ordered Sn₀.₅Ge₀.₅S₂ [No. 10], 2D slab, 2-layer-thick film / PBE+D3(BJ) / VBM depth below vacuum: 6.44 eV
ordered Ge₀.₅Si₀.₅O₂(001) [No. 14], t_film = 7.1 Å / HSE06@PBE / VBM depth below vacuum: 8.54 eV
CaCl2 [Fm-3m], (111) surface, 15.3 Å film / GGA-PBEsol / VBM depth below vacuum: 7.28 eV
Bi2Sb2As3Br3 [Cm], sheet, 1 layer / LDA (remark: doubtful) / VBM depth below vacuum: 5.61 eV